Compound & Space group & System & Functional & Nearest C–Ta separation [angstrom] \\
\hline
NTa & P-62m & carbon in an interstitial position ($\mathrm{C_{i}}$), another low site, C takes a site of N and pushes that atom out, C next to 5 Ta, host N displaced off the lattice sites, 0.02 Å from the nearest ideal N site, displaced host atom 3.7 Å away & r2SCAN & 2.07 \\